Calculated properties

At the PBE+U level, BaSrCrO4 (Pna21) shows a lattice constant a of 7.393 Å, a lattice constant b of 10.91 Å and a lattice constant c of 5.894 Å.

At the r2SCAN meta-GGA level, monoclinic GaAlSc₄N₆ (No. 12) shows an energy of formation of -1.68 eV per atom.

According to MACE-MPA-0 (machine-learned potential), hexagonal PbAg₂Si (No. 194) has a volume of 23.0 Å³ per atom.

At the MACE-MPA-0+D3(BJ) (machine-learned potential) level, PbTi2SnO6 (P4/mmm) shows an elastic constant C44 of 92.02 GPa, a Poisson's ratio (Hill average) of 0.293, a longitudinal speed of sound in a polycrystal of 6.704 km/s, a transverse speed of sound in a polycrystal of 3.626 km/s and an elastic Debye temperature of 523.4 K.

According to DFT (PBE), orthorhombic HgCdPCl (No. 25) has a lattice constant a of 4.505 Å, a lattice constant b of 4.521 Å, a lattice constant c of 5.799 Å, a density of 5.334 g/cm³, a mean distance to the nearest neighbour of 2.538 Å and a shortest distance from Hg to its first shell of neighbours of 2.442 Å.

At the SevenNet-0 (machine-learned potential) level, monoclinic Mn₂Cu₂AsSb (No. 11) shows a shear modulus (Hill average) of 15.54 GPa and a Young's modulus (Hill average) of 42.56 GPa.

According to DFT (PBEsol), HgZn3S4 (Pm) (at 1.5 GPa) has a longest distance from Zn to its first shell of neighbours of 2.341 Å and a change in volume of -1.961 %.

At the PET-OMat-S (machine-learned potential) level, zinc-blende WC shows an elastic constant C11 of 280.4 GPa, an elastic constant C12 of 248.7 GPa and an elastic constant C44 of -36.51 GPa.

At the SCAN level, hexagonal VMoS₂Se₂ (No. 187) (-1.2% biaxial strain in the (0001) plane) shows a net moment of 0.17 μB per atom.

At the DFT (PBE) level, monoclinic ScLiAs₂O₇ (No. 5) (+2.4% uniaxial strain along [100], other dimensions held) shows a hole mass (harmonic mean over directions) of 3.362 m_e.

According to rigid-ion Morse (force field), tetragonal SnZrBa₂O₆ (No. 123) (+3% uniaxial strain along [001]) has an energy relative to the unstrained cell of 9.929 meV/atom and a uniaxial stress, positive in tension of 7.020 GPa.

According to MACE-MPA-0 (machine-learned potential), hexagonal PtFeSb (No. 189) has a volume of 17.1 Å³ per atom.